{"compound": "YMgO", "space_group": "Cmce", "method": "hybrid DFT (HSE06)", "calculated band gap [eV]": 0.0}